* Th₃Ni₅ (P6̄2m, #189): DFT-r2SCAN Th 6d PDOS per atom integrated over occupied states 3.1, occupied Th 6d band center relative to the Fermi level -2.73 eV, Th 5f PDOS per atom integrated over occupied states 0.6, occupied Th 5f band center relative to the Fermi level -1.91 eV, Ni 3d PDOS per atom integrated over occupied states 8.8, occupied Ni 3d band center relative to the Fermi level -2.18 eV
* C₂₀H₂₈Ag₂N₄O₁₀S₂ (P1̄, #2): r2SCAN+rVV10 N 2p PDOS per atom integrated over occupied states 2.7, band center ε_2p − E_VBM of occupied N states -6.46 eV, H 1s PDOS per atom integrated over occupied states 0.6, band center ε_1s − E_VBM of occupied H states -6.55 eV, S 3p PDOS per atom integrated over occupied states 3.9, band center ε_3p − E_VBM of occupied S states -3.60 eV
* Mg₂ZrAl (P4/mmm, #123): DFT-r2SCAN Zr 4d PDOS per atom integrated over occupied states 3.7, occupied Zr 4d band center relative to the Fermi level -1.44 eV, Al 3p PDOS per atom integrated over occupied states 2.9, occupied Al 3p band center relative to the Fermi level -2.24 eV
* CuMgTi(PO₄)₃ (R3c, #161): DFT-r2SCAN Cu 3d PDOS per atom integrated over occupied states 8.8, band center ε_3d − E_VBM of occupied Cu states -3.59 eV, Ti 3d PDOS per atom integrated over occupied states 1.9, band center ε_3d − E_VBM of occupied Ti states -4.21 eV, P 3p PDOS per atom integrated over occupied states 1.0, band center ε_3p − E_VBM of occupied P states -5.31 eV
* La5Ag4 (C2/m): DFT-r2SCAN La 5d PDOS per atom integrated over occupied states 2.2, occupied La 5d band center relative to the Fermi level -1.29 eV, La 4f PDOS per atom integrated over occupied states 0.1, occupied La 4f band center relative to the Fermi level -1.35 eV, Ag 4d PDOS per atom integrated over occupied states 9.7, occupied Ag 4d band center relative to the Fermi level -5.26 eV
* Mo₂Mn₃Si (R3̄m, #166): DFT-r2SCAN Mo 4d PDOS per atom integrated over occupied states 5.4, occupied Mo 4d band center relative to the Fermi level -2.47 eV, Mn 3d PDOS per atom integrated over occupied states 5.7, occupied Mn 3d band center relative to the Fermi level -2.84 eV, Si 3p PDOS per atom integrated over occupied states 3.1, occupied Si 3p band center relative to the Fermi level -4.46 eV
* Ca₈In₂SiN₄ (Ibam, #72): DFT-r2SCAN In 5s PDOS per atom integrated over occupied states 1.5, band center ε_5s − E_VBM of occupied In states -5.34 eV, In 5p PDOS per atom integrated over occupied states 3.5, band center ε_5p − E_VBM of occupied In states -1.18 eV, Si 3p PDOS per atom integrated over occupied states 1.1, band center ε_3p − E_VBM of occupied Si states -5.16 eV
* Na₃AsBr₆ (P2₁/c, #14): r2SCAN+rVV10 As 4s PDOS per atom integrated over occupied states 2.0, band center ε_4s − E_VBM of occupied As states -9.23 eV, As 4p PDOS per atom integrated over occupied states 2.4, Br 4p PDOS per atom integrated over occupied states 5.5, band center ε_4p − E_VBM of occupied Br states -1.48 eV
* Y₄AlTeSe₂ (P2/m, #10): r2SCAN+rVV10 Y 4d PDOS per atom integrated over occupied states 2.1, occupied Y 4d band center relative to the Fermi level -2.99 eV, Al 3p PDOS per atom integrated over occupied states 2.5, occupied Al 3p band center relative to the Fermi level -1.28 eV, Te 5s PDOS per atom integrated over occupied states 1.6, occupied Te 5s band center relative to the Fermi level -12.67 eV
* VAu₃Al (P1̄, #2): DFT-r2SCAN V 3d PDOS per atom integrated over occupied states 3.9, occupied V 3d band center relative to the Fermi level -1.33 eV, Au 5d PDOS per atom integrated over occupied states 9.6, occupied Au 5d band center relative to the Fermi level -5.30 eV, Al 3p PDOS per atom integrated over occupied states 2.5, occupied Al 3p band center relative to the Fermi level -4.83 eV
* BaScO₃ (Pm3̄m, #221): DFT-r2SCAN Ba 5p PDOS per atom integrated over occupied states 5.9, occupied Ba 5p band center relative to the Fermi level -10.42 eV, Sc 3d PDOS per atom integrated over occupied states 1.3, occupied Sc 3d band center relative to the Fermi level -2.12 eV, O 2p PDOS per atom integrated over occupied states 5.0, occupied O 2p band center relative to the Fermi level -1.56 eV
* cubic perovskite CsYbF3 (Pm-3m): DFT-r2SCAN Cs 5p PDOS per atom integrated over occupied states 5.9, occupied Cs 5p band center relative to the Fermi level -12.06 eV, Yb 5d PDOS per atom integrated over occupied states 0.6, occupied Yb 5d band center relative to the Fermi level -8.65 eV, Yb 4f PDOS per atom integrated over occupied states 13.8, occupied Yb 4f band center relative to the Fermi level -0.11 eV
* yttrium oxide hydroxide nitrate (Y₄O(NO₃)(OH)₉) (P2₁, #4): DFT-r2SCAN O 2p PDOS per atom integrated over occupied states 4.9, band center ε_2p − E_VBM of occupied O states -2.20 eV
* Ba₆Zn₂Ga (Fmmm, #69): r2SCAN+rVV10 Ba 5p PDOS per atom integrated over occupied states 6.0, occupied Ba 5p band center relative to the Fermi level -14.28 eV, Zn 3d PDOS per atom integrated over occupied states 10, occupied Zn 3d band center relative to the Fermi level -7.16 eV, Ga 4s PDOS per atom integrated over occupied states 1.8, occupied Ga 4s band center relative to the Fermi level -5.55 eV
* CoFeF₄ (P2₁/c, #14): r2SCAN+U Co 3d PDOS per atom integrated over occupied states 7.1, band center ε_3d − E_VBM of occupied Co states -3.32 eV, Fe 3d PDOS per atom integrated over occupied states 6.1, band center ε_3d − E_VBM of occupied Fe states -3.19 eV, F 2p PDOS per atom integrated over occupied states 5.7, band center ε_2p − E_VBM of occupied F states -5.40 eV
* KMnSb (P4/nmm, #129): r2SCAN+rVV10 K 3p PDOS per atom integrated over occupied states 6.0, band center ε_3p − E_VBM of occupied K states -14.71 eV, Mn 3d PDOS per atom integrated over occupied states 5.5, band center ε_3d − E_VBM of occupied Mn states -3.15 eV, Sb 5s PDOS per atom integrated over occupied states 1.7, band center ε_5s − E_VBM of occupied Sb states -8.93 eV
* Ba₃CaRu₂O₉ (P3̄m1, #164): DFT-r2SCAN Ba 5p PDOS per atom integrated over occupied states 5.9, band center ε_5p − E_VBM of occupied Ba states -11.17 eV, Ru 4d PDOS per atom integrated over occupied states 5.6, band center ε_4d − E_VBM of occupied Ru states -4.21 eV, O 2p PDOS per atom integrated over occupied states 5.1, band center ε_2p − E_VBM of occupied O states -2.66 eV
* AgZn3Ga12 (C2/m): DFT-r2SCAN Ga 4p PDOS per atom integrated over occupied states 2.1, occupied Ga 4p band center relative to the Fermi level -4.14 eV
* Hf₂IrPt₅ (Pbam, #55): DFT-r2SCAN Hf 5d PDOS per atom integrated over occupied states 2.9, occupied Hf 5d band center relative to the Fermi level -3.92 eV, Ir 5d PDOS per atom integrated over occupied states 8.0, occupied Ir 5d band center relative to the Fermi level -2.97 eV, Pt 5d PDOS per atom integrated over occupied states 8.9, occupied Pt 5d band center relative to the Fermi level -3.84 eV
* Ba₄PbSe₅ (I4, #79): r2SCAN+rVV10 Ba 5p PDOS per atom integrated over occupied states 6.0, band center ε_5p − E_VBM of occupied Ba states -11.92 eV, Pb 6s PDOS per atom integrated over occupied states 1.9, band center ε_6s − E_VBM of occupied Pb states -6.65 eV, Pb 6p PDOS per atom integrated over occupied states 1.7, Se 4p PDOS per atom integrated over occupied states 5.3
* TaVAl₂ (I4/mmm, #139): DFT-r2SCAN Ta 5d PDOS per atom integrated over occupied states 4.3, occupied Ta 5d band center relative to the Fermi level -2.39 eV, V 3d PDOS per atom integrated over occupied states 3.9, occupied V 3d band center relative to the Fermi level -1.74 eV, Al 3p PDOS per atom integrated over occupied states 2.3, occupied Al 3p band center relative to the Fermi level -3.73 eV
* BaSc3(BO3)4 (R32): DFT-r2SCAN Ba 5p PDOS per atom integrated over occupied states 5.9, occupied Ba 5p band center relative to the Fermi level -9.94 eV, Sc 3d PDOS per atom integrated over occupied states 1.1, occupied Sc 3d band center relative to the Fermi level -3.11 eV, B 2p PDOS per atom integrated over occupied states 1.0, occupied B 2p band center relative to the Fermi level -4.26 eV
* La2MnIn8 (P4/mmm): DFT-r2SCAN In 5s PDOS per atom integrated over occupied states 1.2, occupied In 5s band center relative to the Fermi level -5.32 eV, In 5p PDOS per atom integrated over occupied states 1.9, occupied In 5p band center relative to the Fermi level -2.72 eV
* Sc₃IrIn₃Si₂ (P6̄2m, #189): DFT-r2SCAN Sc 3d PDOS per atom integrated over occupied states 1.9, occupied Sc 3d band center relative to the Fermi level -2.26 eV, Ir 5d PDOS per atom integrated over occupied states 8.1, occupied Ir 5d band center relative to the Fermi level -2.99 eV, In 5s PDOS per atom integrated over occupied states 1.0, occupied In 5s band center relative to the Fermi level -7.01 eV